Relaxed structures from a DFT study of an O vacancy near the interface of Al2SiO5 on GaN(0001)

They can include metastable forms and reference structures, such as a clean host or a free molecule. Learned potentials proposed many of the starting structures, and made any amorphous part.

A periodic cell (Al60Ga150H8N150O151Si30), relaxed in HSE06:
549
Lattice="11.037 11.47 0 -11.92 11.47 0 0.5053 -0.5656 23.5528" pbc="T T T"
N 0.476 1.656 0.037
N -6.486 6.285 0.014
N 7.225 8.616 0.039
N -10.472 10.144 0.027
N -8.322 12.404 0.039
N 3.145 12.403 0.045
N 2.698 3.971 0.095
N -3.383 5.559 0.096
N -1.183 7.848 0.097
N -4.212 8.623 0.095
N 0.996 10.146 0.065
N -2.085 10.881 0.108
N 9.38 10.874 0.062
N 0.028 13.147 0.072
N 2.26 15.442 0.115
N -3.847 17.029 0.071
N -1.633 19.32 0.057
Ga 3.627 7.544 0.53
Ga -7.815 7.551 0.541
Ga -3.448 12.202 0.528
Ga 8.014 12.201 0.474
Ga -6.53 12.973 0.516
Ga 4.944 12.967 0.503
Ga -4.345 15.211 0.549
Ga 7.147 15.204 0.537
Ga -0.788 2.993 0.633
Ga 1.428 5.308 0.647
Ga -1.592 6.009 0.64
Ga -4.76 6.835 0.648
Ga -5.614 9.843 0.585
Ga 5.837 9.843 0.551
Ga -8.648 10.562 0.586
Ga 2.82 10.562 0.602
Ga -7.411 15.989 0.587
Ga 4.082 15.988 0.592
Ga 0.987 16.78 0.643
Ga -2.05 17.491 0.613
Ga -5.232 18.305 0.613
Ga 0.146 19.813 0.641
Ga 0.596 8.34 0.681
Ga -11.808 11.379 0.7
Ga -0.322 11.394 0.737
Ga -9.676 13.665 0.685
Ga 1.805 13.669 0.704
Ga -1.23 14.481 0.663
Ga -2.988 20.554 0.701
Ga -2.517 9.093 0.762
N -3.871 3.744 2.513
N -7.854 7.571 2.538
N 3.614 7.568 2.536
N -5.622 9.89 2.55
N 5.843 9.887 2.522
N -3.441 12.165 2.505
N 8.029 12.165 2.464
N -6.518 12.924 2.493
N 4.956 12.92 2.485
N -4.32 15.215 2.518
N -0.785 2.981 2.585
N 1.431 5.3 2.597
N -1.644 6.045 2.592
N -4.743 6.817 2.603
N 0.566 8.341 2.613
N -8.715 10.626 2.552
N 2.758 10.624 2.567
N -11.822 11.384 2.619
N -9.626 13.668 2.612
N 1.852 13.667 2.626
N -1.228 14.456 2.606
N -7.408 15.972 2.558
N 4.076 15.973 2.563
N 0.989 16.775 2.589
N -2.097 17.517 2.569
N -5.2 18.285 2.574
N 0.124 19.811 2.576
N -2.975 20.576 2.622
N -2.518 9.109 2.673
N -0.34 11.388 2.654
Ga 0.53 1.703 3.242
Ga -2.564 2.47 3.166
Ga 2.753 4 3.198
Ga -0.331 4.765 3.221
Ga -3.425 5.525 3.19
Ga -6.526 6.295 3.171
Ga 4.943 6.296 3.167
Ga 1.888 7.068 3.245
Ga -4.313 8.602 3.221
Ga 7.154 8.6 3.188
Ga 4.08 9.344 3.176
Ga -7.393 9.35 3.178
Ga -10.471 10.124 3.22
Ga -2.12 10.907 3.25
Ga 9.35 10.904 3.204
Ga -5.199 11.666 3.184
Ga 6.276 11.66 3.161
Ga -8.274 12.402 3.195
Ga 3.206 12.4 3.203
Ga -3.008 13.947 3.184
Ga -6.084 14.707 3.169
Ga 5.401 14.702 3.16
Ga 2.315 15.473 3.193
Ga -0.777 16.247 3.211
Ga -3.878 17.004 3.175
Ga 1.449 18.545 3.224
Ga -1.645 19.297 3.214
Ga -1.196 7.82 3.256
Ga 1.008 10.122 3.252
Ga 0.091 13.178 3.262
N -2.552 2.468 5.126
N -3.424 5.527 5.148
N -6.527 6.297 5.131
N 4.943 6.296 5.13
N 7.154 8.6 5.143
N -7.402 9.362 5.143
N 4.07 9.355 5.144
N -5.195 11.663 5.145
N 6.28 11.656 5.125
N -2.997 13.939 5.138
N -6.086 14.708 5.128
N 5.398 14.703 5.121
N 2.304 15.463 5.149
N -3.876 17 5.134
N 0.54 1.702 5.189
N 2.744 3.995 5.159
N -0.333 4.763 5.169
N 1.868 7.068 5.192
N -1.208 7.833 5.202
N -4.314 8.603 5.173
N -10.487 10.133 5.168
N 0.988 10.125 5.202
N -2.111 10.897 5.195
N 9.366 10.9 5.152
N -8.284 12.411 5.154
N 3.191 12.405 5.164
N 0.098 13.169 5.207
N -0.778 16.234 5.155
N 1.432 18.542 5.167
N -1.651 19.309 5.16
Ga 0.095 -0.084 5.814
Ga 2.312 2.215 5.808
Ga -0.791 2.98 5.786
Ga -3.877 3.74 5.764
Ga 4.511 4.517 5.772
Ga 1.433 5.276 5.801
Ga -1.658 6.04 5.79
Ga -4.764 6.804 5.763
Ga 6.705 6.808 5.754
Ga -7.831 7.577 5.784
Ga 3.642 7.573 5.799
Ga 0.556 8.345 5.844
Ga -2.549 9.105 5.816
Ga 8.922 9.109 5.77
Ga -5.645 9.876 5.791
Ga 5.829 9.872 5.779
Ga -8.722 10.63 5.808
Ga 2.757 10.622 5.823
Ga -0.344 11.386 5.846
Ga -3.435 12.168 5.808
Ga 8.042 12.165 5.782
Ga -6.526 12.933 5.783
Ga 4.956 12.929 5.773
Ga 1.872 13.687 5.811
Ga -1.235 14.452 5.784
Ga -4.322 15.213 5.765
Ga 4.072 15.983 5.759
Ga 0.993 16.749 5.774
Ga -2.105 17.517 5.756
Ga 0.117 19.824 5.8
N -0.785 2.982 7.738
N -3.879 3.737 7.719
N 4.5 4.517 7.729
N -1.649 6.047 7.738
N -4.769 6.801 7.71
N 6.696 6.805 7.705
N -7.833 7.575 7.73
N 3.636 7.569 7.748
N 8.923 9.107 7.722
N -5.648 9.883 7.745
N 5.82 9.873 7.736
N 8.05 12.164 7.732
N -6.536 12.94 7.733
N 4.942 12.933 7.723
N -1.232 14.445 7.733
N -4.321 15.205 7.72
N 4.057 15.981 7.709
N 0.991 16.751 7.715
N -2.096 17.519 7.697
N 0.127 19.845 7.747
N 0.086 -0.088 7.78
N 2.304 2.211 7.779
N 1.432 5.283 7.753
N 0.561 8.36 7.8
N -2.547 9.1 7.776
N -8.732 10.632 7.773
N 2.742 10.617 7.791
N -0.356 11.378 7.815
N -3.421 12.164 7.762
N 1.859 13.683 7.784
Ga -3.431 5.536 8.312
Ga 7.154 8.586 8.341
Ga 6.275 11.665 8.339
Ga -0.773 16.235 8.318
Ga -3.877 17.011 8.284
Ga -1.646 19.313 8.318
Ga 0.522 1.701 8.385
Ga -2.547 2.475 8.37
Ga 2.748 4.01 8.391
Ga -0.331 4.762 8.363
Ga -6.531 6.281 8.368
Ga 4.94 6.289 8.396
Ga 1.884 7.065 8.405
Ga -1.207 7.828 8.395
Ga -4.332 8.581 8.36
Ga -7.409 9.346 8.404
Ga 4.068 9.331 8.426
Ga -2.132 10.874 8.446
Ga 9.345 10.876 8.405
Ga -5.202 11.677 8.357
Ga -8.278 12.404 8.41
Ga 3.198 12.398 8.393
Ga 0.077 13.175 8.392
Ga -2.988 13.951 8.385
Ga -6.099 14.726 8.364
Ga 5.376 14.724 8.352
Ga 2.305 15.492 8.382
Ga 1.437 18.536 8.351
Ga -10.488 10.149 8.452
Ga 0.986 10.137 8.481
N -3.414 5.542 10.239
N -3.858 17.023 10.206
N -1.608 19.308 10.245
N -2.535 2.487 10.332
N -0.32 4.755 10.315
N 1.884 7.063 10.344
N -1.176 7.817 10.349
N -4.353 8.563 10.297
N 7.146 8.572 10.28
N -5.2 11.712 10.286
N 6.27 11.687 10.268
N -6.106 14.747 10.315
N 5.361 14.738 10.298
N -0.772 16.224 10.251
N 4.499 17.721 10.313
N 1.432 18.53 10.275
N 0.504 1.694 10.351
N 2.731 4.01 10.362
N 4.931 6.269 10.358
N -7.407 9.329 10.354
N 4.063 9.301 10.384
N -2.168 10.864 10.443
N 9.304 10.867 10.382
N -8.274 12.403 10.384
N 3.194 12.391 10.362
N 0.056 13.171 10.368
N -2.976 13.966 10.357
N 2.279 15.497 10.355
N -10.495 10.187 10.469
N 0.97 10.167 10.505
Ga -2.085 17.536 10.769
Ga 2.282 2.208 10.89
Ga -3.893 3.784 10.853
Ga -1.663 6.031 10.867
Ga -4.777 6.768 10.89
Ga 6.717 6.786 10.868
Ga -5.637 9.89 10.895
Ga 5.847 9.876 10.89
Ga 4.965 12.938 10.908
Ga -6.51 12.952 10.95
Ga 1.851 13.691 10.851
Ga -4.325 15.281 10.854
Ga 0.94 16.786 10.947
Ga 0.137 19.807 10.908
Ga -0.783 2.999 10.968
Ga 4.49 4.516 11.032
Ga 1.423 5.303 10.962
Ga -7.843 7.534 10.999
Ga 0.582 8.323 10.998
Ga -2.597 9.016 11.015
Ga 8.916 9.024 10.97
Ga 11.037 11.407 11.029
Ga -3.477 12.194 10.999
Ga 7.995 12.186 10.963
Ga -1.22 14.503 10.969
Ga 4.046 15.988 11.037
Ga 3.633 7.524 11.125
Ga -8.662 10.608 11.108
Ga 2.809 10.603 11.088
Ga -0.426 11.416 11.05
H -2.599 8.659 12.506
H -2.849 20.14 12.451
O 5.976 10.24 12.624
O -5.388 10.365 12.598
O -2.135 17.247 12.587
O -3.916 3.784 12.696
O -1.718 5.636 12.707
O -4.693 6.344 12.67
O 1.823 13.549 12.718
O -4.341 15.322 12.716
O -5.068 17.885 12.654
O 3.126 18.579 12.748
O 0.546 19.715 12.722
O 2.231 2.073 12.756
O 1.002 8.213 12.833
O 7.875 12.52 12.843
O 5.019 13.228 12.774
O -6.431 13.313 12.822
O 0.568 17.009 12.8
O -0.419 0.358 12.884
O -0.367 3.132 12.872
O 4.138 4.164 12.898
O 1.148 5.476 12.859
O 3.533 7.066 12.902
O -8.135 10.531 12.879
O 3.206 10.481 12.88
O -3.508 12.579 12.903
O -0.787 14.662 12.88
O 3.747 15.567 12.9
O -0.78 11.868 12.956
Al 6.651 13.706 13.446
Al -4.778 13.755 13.44
Al -3.671 16.934 13.432
Al 0.604 1.741 13.512
Al -0.356 4.803 13.47
Al -3.328 5.389 13.504
Al 0.214 13.313 13.465
Al 3.473 13.753 13.526
Al -8.047 13.739 13.595
Al -0.939 16.342 13.559
Al 1.686 18.185 13.607
Al 2.099 6.685 13.797
Al -2.35 11.641 13.922
Al 9.041 11.612 13.878
O 8.165 10.019 13.991
Si 6.481 10.011 14.098
Si -5.013 10.082 14.098
O -3.322 10.139 14.102
Si 0.156 20.357 14.159
Al -5.21 6.983 14.272
Al 6.381 7.005 14.275
Si 0.488 8.813 14.256
Si 4.253 4.785 14.424
O -1.07 8.857 14.37
O -10.149 10.309 14.382
Si 2.836 10.774 14.386
Si -8.593 10.855 14.373
Si 3.644 16.245 14.439
O -1.376 20.345 14.467
O -3.413 6.974 14.601
O -5.497 8.635 14.581
O 1.283 10.216 14.56
O 2.989 12.381 14.637
O -2.652 15.933 14.569
O -3.757 18.443 14.592
O 5.987 8.595 14.668
O -8.441 12.419 14.683
O 5.56 5.579 14.817
Al -2.709 8.574 14.845
O 2.31 17.025 14.808
O 4.955 17.056 14.835
O -2.781 4.41 14.869
Al 8.892 8.576 14.864
O 0.914 19.144 15.018
O 2.933 5.528 15.089
O -4.667 13.904 15.124
O 6.451 13.922 15.098
O -7.828 14.748 15.12
O 3.345 14.707 15.115
O 0.732 1.612 15.186
O -0.307 5.137 15.246
O 1.036 7.514 15.151
O 6.087 11.13 15.15
O -5.447 11.182 15.167
O 0.562 13.203 15.183
O -0.607 16.822 15.448
O 9.19 12.201 15.455
O -1.829 12.124 15.557
O 3.585 10.214 15.763
O -7.931 10.284 15.821
Si -1.741 4.657 15.993
Al 2.254 13.428 16.004
Si -2.093 16.231 16.042
Al 0.015 11.86 16.27
Al 0.245 18.141 16.337
O 8.674 9.214 16.422
Al 1.014 0.666 16.541
Al 0.015 6.628 16.5
O -2.897 9.093 16.452
Al 5.211 11.039 16.638
Al -6.325 11.072 16.648
Si 5.978 13.849 16.596
Si -5.271 13.889 16.577
O -0.18 10.201 16.661
Al -8.375 13.819 16.688
O -1.769 14.749 16.734
O -1.395 3.271 16.813
O -10.722 10.42 16.842
O 4.795 12.773 16.84
O -6.635 12.969 16.79
O 1.797 3.41 16.871
Al 2.768 4.985 16.945
O -1.792 6.023 16.903
O -2.7 17.356 16.945
O 1.771 11.951 16.985
Al 8.951 12.826 16.996
Al -2.464 12.787 17.073
O 1.428 14.681 17.17
O -5.351 15.325 17.241
O 5.674 15.282 17.223
Al 2.702 10.496 17.323
O -9.281 12.357 17.277
O -0.571 19.337 17.335
O 1.418 6.043 17.398
Al -8.827 10.57 17.392
O -4.176 13.03 17.517
O 7.258 13.191 17.528
O 1.354 17.474 17.519
Al 0.249 3.116 17.602
O 3.973 3.833 17.733
O 3.784 6.613 17.719
Al -0.25 14.522 17.698
Al 2.461 16.068 17.687
O -0.187 1.28 17.842
O 6.563 6.722 17.797
O -4.605 6.826 17.837
O -0.361 7.828 17.752
Si 8.124 9.642 17.825
Si -3.348 9.654 17.847
O -4.948 10.115 17.767
O 6.51 10.07 17.757
O 3.7 18.323 17.768
O 1.849 9.045 17.931
Si 0.152 9.314 17.934
O -0.718 12.759 17.866
Si -0.038 20.708 17.925
O 4.173 10.688 18.191
O -7.265 10.773 18.212
O -2.584 11.147 18.228
O 8.852 11.162 18.234
O 1.615 20.461 18.208
Al -2.896 6.766 18.279
Al -3.639 18.089 18.26
Al 2.241 7.295 18.39
Al 2.179 18.776 18.507
Si 5.186 6.868 18.585
Si -5.976 6.98 18.635
Al -6.415 15.525 18.603
Al 4.856 15.554 18.721
O 8.375 8.363 18.791
O -2.95 8.484 18.893
O -0.123 4 19.044
O -0.644 15.543 19.033
O -0.779 21.483 19.1
Al 5.421 10.033 19.223
O -0.189 10.167 19.238
Al 10.295 11.508 19.207
O -2.508 5.326 19.286
O 4.901 8.284 19.346
Al -6 10.131 19.265
Al -1.187 11.545 19.264
Al -4.387 13.205 19.4
Al 7.048 13.231 19.377
O -2.77 14.006 19.392
O -3.12 16.769 19.401
O -2.331 2.538 19.467
O -6.326 8.369 19.47
Si -1.637 4.051 19.623
O 5.253 5.534 19.59
O -5.739 14.273 19.65
Si -2.156 15.543 19.648
O 5.051 17.111 19.635
O 5.74 14.344 19.697
O 6.583 11.569 19.944
O 2.044 6.999 20.033
O -4.804 11.548 19.979
O 1.681 18.399 20.082
O -0.777 0.852 20.847
O -1.239 12.351 20.896
O 5.331 10.025 21.082
O -1.265 3.777 21.25
O -6.146 10.12 21.159
O 1.436 2.561 21.329
O 2.322 4.731 21.313
O -2.07 7.301 21.342
O 8 9.872 21.313
O -10.194 11.062 21.251
O 1.301 11.11 21.334
O 7.221 13.419 21.346
O -4.244 13.455 21.341
O 0.979 14.055 21.329
O -1.743 15.215 21.255
O -2.543 18.843 21.313
O -5.07 7.505 21.447
O 6.331 7.478 21.352
O -8.52 9.027 21.372
O 2.908 9.05 21.374
O -3.434 9.877 21.386
O -7.312 14.072 21.432
O 1.886 16.214 21.366
O -0.25 17.456 21.433
O -0.17 20.081 21.448
Al -2.028 2.12 21.478
Al 5.624 5.867 21.523
O 0.33 6.04 21.505
Si 2.368 6.37 21.485
O 4.009 6.686 21.522
Al 4.585 8.431 21.506
Al -6.805 8.46 21.513
O 0.227 8.659 21.495
Si -4.713 10.829 21.525
Si 6.723 10.828 21.46
O 4.174 14.122 21.454
Si -5.686 14.406 21.523
Si 5.817 14.415 21.53
O -5.254 15.95 21.506
Si 2.066 17.837 21.53
O 3.676 18.157 21.544
Al 0.492 4.223 21.632
O -4.726 4.475 21.571
Al -5.741 5.88 21.55
Al -2.47 13.587 21.552
Al 0.023 15.714 21.637
Al 0.838 0.972 21.725
Al 7.897 8.156 21.686
Al 3.057 3.214 21.803
Al -3.508 8.162 21.752
Si -9.938 9.572 21.803
Si 1.513 9.605 21.843
Al 0.388 12.474 21.766
Al 2.611 14.688 21.824
Si -1.056 18.777 21.845
Si -0.588 7.32 21.898
H -2.923 5.014 22.63
H -1.578 10.235 22.645
H 9.89 10.23 22.598
H -7.85 11.844 22.572
H 3.596 11.836 22.579
H -3.385 16.478 22.605
N 6.727 11.133 23.245
N -4.719 11.149 23.293
N -1.999 1.932 23.397
N 2.305 6.528 23.387
N -2.446 13.405 23.445
N -5.6 14.164 23.423
N 5.885 14.157 23.435
N 1.888 18.005 23.375
N 0.222 4.172 23.544
N 5.463 5.719 23.539
N 4.62 8.745 23.494
N -6.826 8.752 23.508
N -0.226 15.652 23.548
